1. trigonal PtSnHfSe6 (P3m1, No. 156), neutral hafnium monovacancy (V_Hf), 36-atom host supercell, chemical potentials taken from the elemental phases: r2SCAN+D3(BJ) E_f 7.52 eV
2. trigonal SnSi4C3Ge2 (P3m1, No. 156), neutral germanium monovacancy (V_Ge) (3-fold site), simulation box of 30 atoms: PBE electronic density of states near the Fermi level (within about 0.4 eV) 0.160 states/eV per atom
3. Sn2Ge3SiN8 (Cm): HSE06 calculated max. energy gap near E_F 2.436 eV, calculated highest occupied to lowest unoccupied eigenvalue gap 2.436 eV
4. ZrTiN2 (P4/mmm), (110) surface, 11.1 Å film: PBEsol electronic density of states near the Fermi level (within about 0.2 eV) 0.398 states/eV per atom
5. monoclinic CrMoO5S (Pm, No. 6), two-dimensional (2D) nanosheet, number of layers: 2: HSEsol (remark: doubtful) E_vac − E_VBM 8.86 eV
6. rock-salt ZnO (Fm-3m), Cu substituting for Zn, 1 in 16: PBEsol cell parameter a 4.276 Å, mean dopant-site bond length (CN = 6) 2.136 Å, ΔV/V (per-atom volumes) 0.090 %
7. orthorhombic SnGeSeTe (Pmc21, No. 26), two-dimensional (2D) nanosheet, 1 monolayer: rev-vdW-DF2 (remark: doubtful) cleaving energy 0.48 J m-2
8. hcp cadmium: PBEsol electronic density of states near the Fermi level (within about 0.2 eV) 0.265 states/eV per atom, average v_F 12.09 10⁵ m/s
9. open-framework silicon (Si24) (Cmcm, No. 63): r2SCAN calculated max. energy gap near E_F 0.715 eV, calculated highest occupied to lowest unoccupied eigenvalue gap 0.715 eV; vs experiment: band gap 1.3 eV (Si24, orthorhombic, direct, approximate value)
10. triclinic BiSb3S2Te4 (P1, No. 1), neutral tellurium-on-sulfur antisite (Te_S) (3-fold site), simulation box of 30 atoms: PBE0 calculated max. energy gap near E_F 0.983 eV, calculated highest occupied to lowest unoccupied eigenvalue gap 0.983 eV
11. rhombohedral Ti2CN (R-3m, No. 166): LDA electronic density of states near the Fermi level (within about 0.4 eV) 0.316 states/eV per atom
12. orthorhombic NiPdGe2 (Pmn21, No. 31), (100) surface, d_slab = 5.3 Å: r2SCAN (remark: doubtful: it includes the strain energy of another functional's geometry) surface formation energy 1.23 J m-2